First-principles data

We ran rSCAN on cubic perovskite NbBaO3 (space group #221) ((111) plane strained biaxially by +1%, remaining dimensions unchanged) and found that its density of states within about 0.2 eV of the Fermi level is 0.261 states/eV per atom.

When Mo3Pd (space group Pm-3n) is calculated with DFT-PBEsol, the density of states within about 0.2 eV of the Fermi level is 0.966 states/eV per atom, the shear modulus (Hill average) is 88.69 GPa, the Young's modulus (Hill average) is 239.8 GPa, the elastic constant C11 is 496.0 GPa, the elastic constant C12 is 156.5 GPa and the elastic constant C44 is 55.63 GPa.